| Crystal | Space group | Functional | Remark | Enthalpy of formation [eV per atom] |
|---|---|---|---|---|
| InGaV₂O₈ | C2/m, No. 12 | r²SCAN | - | -2.33 |
| TaMoS₃Te | P3m1, No. 156 | LDA | doubtful: it includes the strain energy of another functional's geometry | -0.86 |
| Mg₂ZnHgS₄ | P4̄2m, No. 111 | PET-OMat-S (machine-learned potential) | - | -0.93 |
| ScZn2Al3 | P6/mmm | HSE06 | - | -0.11 |
| Mg₂CdAu₃Zn₂ | Immm, No. 71 | SevenNet-0 (machine-learned potential) | - | -0.36 |
| Ti₂CSn | R3̄m, No. 166 | optB86b-vdW | - | -0.77 |
| BaSrCdF₆ | Imm2, No. 44 | BLYP | - | -3.38 |
| hexagonal delafossite YCuO₂ | - | HSE06 | - | -2.59 |